First-principles data

- SrCu$_{2}$As$_{2}$, (100) film, approximately 11 Å thick, indexed in the unit cell of the ordered structure: TASK vacuum work function 3.5 eV
- Ta$_{2}$W, (110) film, slab thickness ca. 9 Å, Miller indices {611} in the underlying cubic lattice, Nb substitution at the outermost W positions: HSE06 vacuum work function 3.4 eV
- Ta$_{2}$Nb, (10-10) film, slab thickness ca. 12 Å, Miller indices {211} in the underlying cubic lattice, V substitution at the outermost Ta positions: r2SCAN (remark: doubtful) vacuum work function 4.0 eV
- Ag$_{5}$In$_{2}$Sn$_{2}$(010) (P$\bar{1}$, #2), d$_{slab}$ = 5.1 Å: HISS vacuum work function 4.2 eV
- PtSe (P42/m), (110) surface, 11.9 Å film: r2SCAN vacuum work function 4.8 eV
- RhSn4 (Ccce), (010) surface, 11.5 Å film: HSE06 vacuum work function 4.4 eV
- Zr$_{3}$Ga$_{7}$(110) (C2/m, #12), d$_{slab}$ = 7.7 Å: WC vacuum work function 3.9 eV
- Ta2WN3 (P-6m2), (11-20) surface, 7.3 Å film: HSE06 vacuum work function 4.8 eV